tetragonal MnPd₂Ga (I4/mmm, #139), neutral missing palladium atom, 32-atom cell, from the pure elements
functional: r2SCAN meta-GGA
formation enthalpy: 1.7 eV

monoclinic Pb₆Se₅Te (C2/m, #12), neutral selenium antisite on the lead site (site 1 of 2), 36-atom cell, from the pure elements
functional: MACE-MPA-0 (machine-learned potential)
formation enthalpy: 2.0 eV

monoclinic MgZn₃SeTe₃ (Cm, #8), neutral selenium antisite on the tellurium site (next to 2 Mg and 2 Zn), 32-atom cell, from the pure elements
functional: AM05
remark: doubtful: it includes the strain energy of another functional's geometry
formation enthalpy: -0.9 eV

TiMo3S7Se (Pm), neutral Mo vacancy (next to 4 S and 2 Se), 24-atom cell, from the pure elements
functional: rVV10
remark: doubtful: the cell, or its vacuum, may be too small for this result
formation enthalpy: 5.1 eV